| Formula | Symmetry | System | Method | Remark | Result |
|---|---|---|---|---|---|
| ordered Mg₀.₅Cd₀.₅Se | P1, triclinic | - | r²SCAN | - | maximum zone-centre vibrational frequency of the computational cell 305.0 cm^-1 |
| CuGa₂AsTe₂ | I4̄m2, tetragonal | - | HSE | - | calculated bandgap energy 0.93 eV |
| K₄H₃Br | Pmmm, orthorhombic | - | DFT-LDA | - | direction-averaged optical dielectric constant 2.881; static refractive index n(0) averaged over directions 1.697 |
| MgInGaHfO6 | R3 | - | RPA@r²SCAN | - | E_mix (ref. MgGa₂HfO₆ and MgIn₂HfO₆, both R3) 17.25 meV atom⁻¹ |
| ordered Ta₀.₅Nb₀.₅As₂ | Cm, monoclinic | -3% [001] uniaxial strain | r²SCAN | without LO-TO splitting | maximum zone-center phonon frequency (no LO-TO splitting) 298 cm^-1 |
| N2O | Pnma | at 4 GPa | r²SCAN+D3(BJ) | - | min. optical phonon freq. at Γ (imag. as negative) 41.74 cm^-1 |
| Sc₂SbSe | P4/mmm, tetragonal | - | GGA-PBEsol | - | elastic modulus C13 22.04 GPa; elastic modulus C33 196.2 GPa; elastic modulus C44 30.27 GPa; unscreened plasma energy averaged over polarisation directions 4.218 eV; free-carrier plasma energy in the ab plane 4.128 eV; Drude ħω_p (c-axis component) 4.394 eV |
| ZrW2S5Se | Cm | +2.25% biaxial strain in the (001) plane | r²SCAN+rVV10 | - | mean biaxial stress (tension positive) 2.435 GPa |
| ordered Hf₀.₇₅Zr₀.₂₅RuSb | P4̄3m, cubic | - | DFT-LDA | - | volume per atom 20.0 Å³ per atom |
| BeMgGe₂As₄ | I4̄2m, tetragonal | - | r²SCAN | - | min. optical phonon freq. at Γ (imag. as negative) 86.82 cm^-1 |
| ordered Pd₂Ag₂Al₀.₅Ga₀.₅ | Cmmm, orthorhombic | - | GGA-PBEsol | - | calculated bandgap energy 0.00 eV |
| ordered TiPtAuIn₀.₅Al₀.₅ | P4̄m2, tetragonal | - | HSE | - | heat of formation -0.69 eV per atom |
| ZrTiAu | Imma | - | DFT-LDA | - | density of electronic states g(E) within roughly 0.2 eV on either side of the Fermi level 1.369 states/eV per atom |
| La₃Y₃Mg₂InAl₃ | Imm2, orthorhombic | - | GGA-PBEsol | - | density of electronic states g(E) within roughly 0.4 eV on either side of the Fermi level 0.670 states/eV per atom; G_VRH 33.54 GPa; E_Hill 83.29 GPa; maximum zone-centre vibrational frequency of the computational cell 229.8 cm^-1; E_mix (ref. LaYInAl and LaYMgAl, both F4̄3m) -2.794 meV atom⁻¹; Hill-averaged Poisson ratio 0.242 |
| ordered Mg₀.₅Zn₀.₅O | Pmn2₁, orthorhombic | (001) in-plane biaxial strain of +1.6% | r²SCAN | - | strain energy 2.514 meV atom⁻¹; mean biaxial stress (tension positive) 2.025 GPa |
| KMgCdInSe₂S₂ | C2, monoclinic | - | GGA-PBEsol | - | volume per atom 27.7 Å³ per atom |